We ran DFT-r2SCAN on N at the Σ11 (113)[1-10] STGB in fcc Ir (interstitially segregated, 2.72 solute atoms per square nanometre) and found that its shortest N-Ir distance is 1.95 Å, its Bader charge of the N solute is -0.98 e and its expansion normal to the boundary, relative to the clean one is 0.11 Å.